* tetragonal BaCdIn₃ [I4̄m2, No. 119], +2% axial strain in the [100] direction: HSE06 near-Fermi-level density of states (DOS, window half-width ≈ 0.2 eV) 0.296 states/eV per atom, strain energy per atom 2.266 meV atom⁻¹, uniaxial stress (tension positive) 1.144 GPa
* rhombohedral Ge₃Te₄ [R3̄m, No. 166], lattice fixed to that of Sn₃Te₄: rVV10 near-Fermi-level density of states (DOS, window half-width ≈ 0.2 eV) 0.938 states/eV per atom
* Ca2Rh3Al [R-3m]: HSE06 near-Fermi-level density of states (DOS, window half-width ≈ 0.2 eV) 0.352 states/eV per atom
* tetragonal YZn₂Ga₂ [I4/mmm, No. 139], at p = 4.5 GPa: LDA (VWN) near-Fermi-level density of states (DOS, window half-width ≈ 0.2 eV) 0.241 states/eV per atom
* tetragonal Ca₂Pd [I4/mmm, No. 139]: r²SCAN (remark: doubtful) near-Fermi-level density of states (DOS, window half-width ≈ 0.2 eV) 0.536 states/eV per atom
* tetragonal Ti₂PtIrCu₂Al₂ [P4̄m2, No. 115]: r²SCAN (remark: doubtful: the average over energy may be far from the value at the Fermi level itself, and can even change the other way) near-Fermi-level density of states (DOS, window half-width ≈ 0.2 eV) 0.600 states/eV per atom
* orthorhombic NiCuAl [Imma, No. 74], lattice fixed to that of TiCuAl: optB86b-vdW near-Fermi-level density of states (DOS, window half-width ≈ 0.2 eV) 0.519 states/eV per atom
* tetragonal Sc₂HfSnC [P4/mmm, No. 123]: OFR2 near-Fermi-level density of states (DOS, window half-width ≈ 0.2 eV) 0.522 states/eV per atom
* trigonal barium disilicide: GGA-PBEsol near-Fermi-level density of states (DOS, window half-width ≈ 0.2 eV) 0.378 states/eV per atom, avg. Fermi velocity vF 5.919 10⁵ m/s
* TiV2CN2 [Cm]: GGA-PBEsol near-Fermi-level density of states (DOS, window half-width ≈ 0.2 eV) 0.732 states/eV per atom, G_VRH 193.0 GPa, polycrystalline Young's modulus (Hill) 478.9 GPa, orientationally averaged unscreened plasma frequency 2.750 eV, product of resistivity and electron mean free path, averaged over directions 12.91 10⁻¹⁶ Ω m², Poisson's ratio (Voigt–Reuss–Hill average) 0.240
* orthorhombic Ta₂Ru₂CN₃ [Pmm2, No. 25]: HSE12s near-Fermi-level density of states (DOS, window half-width ≈ 0.2 eV) 0.286 states/eV per atom
* trigonal V₄CP₂N [P3̄m1, No. 164]: WC near-Fermi-level density of states (DOS, window half-width ≈ 0.2 eV) 0.591 states/eV per atom
* cubic Nb₂TiMo [Fm3̄m, No. 225], lattice fixed to that of Nb₂WMo: MS0 near-Fermi-level density of states (DOS, window half-width ≈ 0.2 eV) 1.423 states/eV per atom, avg. Fermi velocity vF 4.567 10⁵ m/s
* HfCuZn4 [P6/mmm]: GGA-PBEsol near-Fermi-level density of states (DOS, window half-width ≈ 0.2 eV) 0.390 states/eV per atom, G_VRH 36.56 GPa, polycrystalline Young's modulus (Hill) 99.55 GPa, C11 215.4 GPa, C12 80.46 GPa, C13 73.94 GPa
* tetragonal Sc₃Pd₂Ni [P4/mmm, No. 123], -1% axial strain in the [110] direction: OFR2 near-Fermi-level density of states (DOS, window half-width ≈ 0.2 eV) 0.601 states/eV per atom, strain energy per atom 0.489 meV atom⁻¹, uniaxial stress (tension positive) -1.206 GPa
* tetragonal MgRh₂B₂ [I4/mmm, No. 139]: HISS+SOC near-Fermi-level density of states (DOS, window half-width ≈ 0.2 eV) 0.100 states/eV per atom
* C15 TiCr₂, +0.5% axial strain in the [111] direction: r²SCAN near-Fermi-level density of states (DOS, window half-width ≈ 0.2 eV) 0.482 states/eV per atom, strain energy per atom 0.241 meV atom⁻¹, uniaxial stress (tension positive) 1.156 GPa
* hexagonal Hf₂NSe [P6₃/mmc, No. 194]: GGA-PBEsol near-Fermi-level density of states (DOS, window half-width ≈ 0.2 eV) 0.405 states/eV per atom, G_VRH 93.22 GPa, polycrystalline Young's modulus (Hill) 238.0 GPa, C11 270.5 GPa, C12 107.6 GPa, C13 137.1 GPa
* Bi2Te3-type In2Te3 [R-3m], +1.2% uniaxial strain along [0001]: r²SCAN near-Fermi-level density of states (DOS, window half-width ≈ 0.2 eV) 0.247 states/eV per atom
* 1T-palladium diselenide, at p = 15 GPa: GGA-PBEsol near-Fermi-level density of states (DOS, window half-width ≈ 0.2 eV) 0.406 states/eV per atom, avg. Fermi velocity vF 6.484 10⁵ m/s
* cubic MoNb₆In [Pm3̄, No. 200]: MS2 (remark: doubtful) near-Fermi-level density of states (DOS, window half-width ≈ 0.2 eV) 0.750 states/eV per atom
* tetragonal Rh₂ZnAl [P4/mmm, No. 123]: WC near-Fermi-level density of states (DOS, window half-width ≈ 0.2 eV) 0.279 states/eV per atom, avg. Fermi velocity vF 7.189 10⁵ m/s
* orthorhombic LaYAl₂ [Amm2, No. 38]: optPBE-vdW near-Fermi-level density of states (DOS, window half-width ≈ 0.2 eV) 0.950 states/eV per atom, avg. Fermi velocity vF 2.180 10⁵ m/s
* cubic Ag (silver) [Fm3̄m, No. 225], +1% axial strain in the [110] direction: HSE06 near-Fermi-level density of states (DOS, window half-width ≈ 0.2 eV) 0.234 states/eV per atom, avg. Fermi velocity vF 16.21 10⁵ m/s
* trigonal BaScHg₂Al₂ [P3̄m1, No. 164]: HSE06 near-Fermi-level density of states (DOS, window half-width ≈ 0.2 eV) 0.399 states/eV per atom, G_VRH 37.60 GPa, polycrystalline Young's modulus (Hill) 91.79 GPa, C11 131.0 GPa, C12 38.18 GPa, C13 21.26 GPa
* hexagonal TiPdGe [P6̄2m, No. 189]: WC near-Fermi-level density of states (DOS, window half-width ≈ 0.2 eV) 0.558 states/eV per atom
* tetragonal ScMn₂Si₂ [I4/mmm, No. 139]: GGA-PBEsol near-Fermi-level density of states (DOS, window half-width ≈ 0.2 eV) 0.578 states/eV per atom, spin polarization near the Fermi level 11.81 %, G_VRH 52.96 GPa, polycrystalline Young's modulus (Hill) 142.4 GPa, C11 177.9 GPa, C12 160.9 GPa
* rhombohedral Sc₂Co₃Ga [R3̄m, No. 166]: TASK near-Fermi-level density of states (DOS, window half-width ≈ 0.2 eV) 1.123 states/eV per atom
* ScPdSi [P-62m]: GGA-PBEsol near-Fermi-level density of states (DOS, window half-width ≈ 0.2 eV) 0.554 states/eV per atom, G_VRH 72.55 GPa, polycrystalline Young's modulus (Hill) 186.6 GPa, C11 237.4 GPa, C12 78.86 GPa, C13 118.0 GPa
* tetragonal Ti₃Cu₂ [I4/mmm, No. 139]: BLYP near-Fermi-level density of states (DOS, window half-width ≈ 0.2 eV) 1.153 states/eV per atom
* ZrCo2P2 [P-3m1]: LDA near-Fermi-level density of states (DOS, window half-width ≈ 0.2 eV) 0.845 states/eV per atom
* Ta3Mo5 [P-4m2]: MS0 near-Fermi-level density of states (DOS, window half-width ≈ 0.2 eV) 0.522 states/eV per atom